crystal & space group & theory & remark & result & measured \\
\hline
bismuth niobate & P2$_1$ & DFT-HSE06 & - & calculated band gap 3.95 eV & BiNbO4 (phase not stated): band gap = 3.5 eV \\
Li$_4$Be$_2$GeSi & P$\bar{6}$m2 & DFT-r2SCAN & - & energy of formation -0.18 eV per atom & - \\
CaGeN$_2$ & Pna2$_1$ & DFT-HSE06 & - & calculated least direct gap 4.24 eV & - \\
SrIrP & P2$_1$3 & DFT-r2SCAN & - & calculated band gap 0.00 eV & - \\
Zr$_2$NbP$_3$ & P6$_3$/mmc & DFT-PBEsol & - & density 5.88 g/cm³; states at Fermi level 0.57 per eV per atom & - \\
MgTi5N6 & C2/m & DFT-r2SCAN & - & volume 9.5 Å³ per atom & - \\
tetraarsenic tetraselenide & P2$_1$/c & r2SCAN+rVV10 & - & net moment 0.00 μB per atom & - \\
InTaO$_3$ & R$\bar{3}$ & r2SCAN+rVV10 & - & net moment 0.00 μB per atom & - \\
Ca$_2$PtIn & Fm$\bar{3}$m & DFT-r2SCAN & - & share of sunlight that a flat surface absorbs 28 %; plasmonic quality −ε1/ε2 at 555 nm 1.54; reflectance at 555 nm 68 %; transmittance of daylight through a film 10 nm thick 60 %; contrast of the reflectance between polarisations at 555 nm 0 points & - \\
Na$_5$As$_2$H & R3m & DFT-HSE06 & - & calculated band gap 1.05 eV & - \\
LaSeBr & Pca21 & Boltzmann equation in r2SCAN+rVV10 & - & mean lattice thermal conductivity at 300 K by the Boltzmann equation in r2SCAN 1.26 W/(m K) & - \\
quaternary Heusler MnCoNiSn & - & DFT-r2SCAN & - & volume 13.8 Å³ per atom & - \\
Ba2InO3F & I4mm & r2SCAN+rVV10 & - & density 6.37 g/cm³; energy above competing phases -20 meV/atom; cohesive energy 5.24 eV/atom & - \\
K3AlO3 & C2/m & DFT-r2SCAN & - & calculated band gap 3.65 eV & - \\
KNaSb$_2$S$_4$ & P$\bar{1}$ & r2SCAN+rVV10 & - & largest Brillouin figure n⁷p²/ρv 6461.6 10⁻⁹ m² s/kg; change of the mean refractive index with pressure 77.40 10⁻³ per GPa; largest stress-optic coefficient 97.9 per TPa; largest acousto-optic figure of merit for longitudinal sound 339.54 10⁻¹⁵ s³/kg & - \\
AsIO$_4$ & C2/c & r2SCAN+D4 & - & volume 15.5 Å³ per atom & - \\
Li$_2$Al$_2$Si & Fdd2 & DFT-r2SCAN & - & volume 17.4 Å³ per atom & - \\
CuNbCl6 & P1 & the Bethe-Salpeter equation (on r2SCAN's bands) & - & binding energy of the lowest singlet exciton by the Bethe-Salpeter equation 0.498 eV; height of the first bright exciton above the lowest singlet 0.000 meV; total oscillator strength of the first bright exciton 0.78 per nm³; height of the lowest singlet exciton above the lowest triplet 113.4 meV & - \\
AgNO3 & R3c & DFT-HSE06 & - & calculated least direct gap 3.77 eV & - \\
dicesium disulfide & Pbam & r2SCAN+rVV10 & - & energy of formation -1.16 eV per atom & - \\
ZnHfN$_2$ & P3m1 & DFT-PBE & - & energy of formation -0.93 eV per atom & - \\
CuZnTlP$_4$ & I$\bar{4}$m2 & DFT-HSE06 & - & calculated band gap 0.00 eV & - \\
Th$_5$IrTe$_4$ & C2/m & r2SCAN+rVV10 & - & net moment 0.00 μB per atom & - \\
MoAgZn$_6$ & Fm$\bar{3}$m & DFT-r2SCAN & - & net moment 0.00 μB per atom & - \\
CaZn$_7$O$_8$ & P3m1 & r2SCAN, quasi-harmonic to first order & - & thermal expansion along c at 300 K by r2SCAN 3.7 10⁻⁶/K & - \\
V$_2$AuC & P6$_3$/mmc & DFT-r2SCAN & - & net moment 0.00 μB per atom & - \\
Tl$_4$OF$_2$ & C2/m & r2SCAN+rVV10 & without LO-TO splitting & top optical phonon 281 cm⁻¹ & - \\
NbNaTe₂ & R3m, no. 160 & r2SCAN+rVV10 & - & density 6.15 g/cm³; energy above competing phases 8 meV/atom; cohesive energy 3.99 eV/atom & - \\
tetragonal spinel zinc orthotitanate & - & DFT-HSE06 & - & calculated least direct gap 4.16 eV & Zn2TiO4 (cubic inverse spinel, Fd-3m): optical gap = 3.44 eV (direct Tauc plot, phase assigned within multiphase powder, diffuse reflectance Tauc plot) \\
LiGe & I4$_1$/a & DFT-r2SCAN & - & plasmonic quality −ε1/ε2 at 555 nm 0.00; reflectance at 555 nm 50 %; transmittance of daylight through a film 10 nm thick 20 %; contrast of the reflectance between polarisations at 555 nm 7 points & - \\
CdSb2Se4 & R-3m & DFT-HSE06 & - & calculated least direct gap 0.58 eV & - \\
rhombohedral calcium uranate & - & DFT-r2SCAN & - & density 7.44 g/cm³; cohesive energy 6.63 eV/atom & density = 7.45 g/cm³ \\